DFT results

| crystal | case | theory | remark | result |
|---|---|---|---|---|
| an O vacancy in amorphous In-Ga-Zn oxide (In:Ga:Zn = 4:1:1) | 174-atom sample no. 1, Fermi level at the conduction band minimum, against ½O2 | HSE06 | a learned potential made the glass; not checked against measurements | lowest defect formation energy over all sites, charge state 0 2.42 eV |
| missing oxygen atom in amorphous In-Ga-Zn oxide with In, Ga and Zn in the atomic ratio 1:4:1 | 174-atom model no. 5, E_F = E_CBM, chemical potential from ½O2 | DD-PBE0 | a learned potential made the glass; not checked against measurements | lowest defect formation energy over all sites, charge state +2 3.59 eV; lowest defect formation energy over all sites, charge state 0 2.10 eV |
| an O vacancy in amorphous InGaZnO4 of low density (4.75 g/cm³) | 168-atom sample no. 5, Fermi level at the conduction band minimum, against ½O2 | HISS | a learned potential made the glass; not checked against measurements | lowest defect formation energy over all sites, charge state +2 4.04 eV; lowest defect formation energy over all sites, charge state 0 2.88 eV |
| V_O in a-In-Zn-O (In:Zn = 1:2) | 156-atom model no. 4, E_F = E_CBM, chemical potential from ½O2 | HSE06 | a learned potential made the glass; not checked against measurements | lowest defect formation energy over all sites, charge state +2 1.38 eV; lowest defect formation energy over all sites, charge state 0 2.47 eV |